{"compound": "chalcopyrite AgInSe2", "space_group": "I-42d", "system": "-4.5% uniaxial strain along [110]", "method": "HSE03", "calculated band-gap energy [eV]": 0.79, "measured": "unstrained AgInSe2 (chalcopyrite, I-42d): band gap 1.25 eV"}
{"compound": "Zn3LaCd2", "space_group": "#191", "method": "PBEsol", "formation energy from the elements [eV atom⁻¹]": -0.21}
{"compound": "MnNbPt2", "space_group": "P4/mmm", "method": "HSE06", "formation energy from the elements [eV atom⁻¹]": -0.64}
{"compound": "NaGeO6I", "space_group": "#149", "method": "HSE06", "electron effective mass [m0]": 0.52}
{"compound": "InGa3P3Bi", "space_group": "#160", "method": "r2SCAN+SOC", "volume [Å³/atom]": 24.3}
{"compound": "RhTiLiSi", "space_group": "#216", "method": "TASK", "calculated lowest direct band-gap energy E_dir [eV]": 2.029}
{"compound": "BiSbV2O8", "space_group": "#3", "method": "SevenNet-0+D3(BJ) (machine-learned potential)", "B0 [GPa]": 24}
{"compound": "BiLa2O3", "space_group": "#12", "method": "r2SCAN", "electronic density of states near the Fermi level (within about 0.4 eV) [states/eV per atom]": 0.298, "Γ-point frequency of the computational cell's topmost phonon branch [cm⁻¹]": 537.2}